* Ge2SiN4 in I-42d, under biaxial strain of +2% in the (001) plane, other dimensions fixed: LDA electron effective mass 0.30 mₑ
* Ti3SiGe4 in P-43m, lattice fixed to that of Sn3SiGe4: PBEsol calculated E_gap 0.00 eV
* anti-Ruddlesden–Popper Ca4As2O in I4/mmm, +1% uniaxial strain along [001]: TPSS electron effective mass 0.27 mₑ
* Pt6Ge2Si in P-6, -2.4% biaxial strain in the (11-20) plane, other dimensions held: PBEsol D(E) averaged from about 0.2 eV below to about 0.2 eV above EF 0.187 states/eV per atom, elastic strain energy 25.74 meV/atom, avg. in-plane stress (+ = tension) -12.36 GPa
* Hf3Ru3As2P in P-6, +3% biaxial strain parallel to (11-20): PBEsol (remark: doubtful) elastic strain energy 29.21 meV/atom
* GaBP2 in R3m: PBE stiffness matrix element C13 43.65 GPa, stiffness matrix element C33 266.3 GPa, stiffness matrix element C44 72.40 GPa, Poisson's ratio (Voigt–Reuss–Hill average) 0.197, HV (empirical estimate) 11.79 GPa, longitudinal wave speed cL in a polycrystal 7.503 km s⁻¹
* B2 ruthenium aluminide in Pm-3m, -2.4% biaxial strain parallel to (001): r2SCAN (remark: without LO-TO splitting) highest optical phonon frequency at Γ 348 1/cm
* TiMoN2 in P-3m1, at a pressure of 15 GPa: PBE frequency of the lowest Γ-point optical mode (negative values denote imaginary frequencies) 242.3 1/cm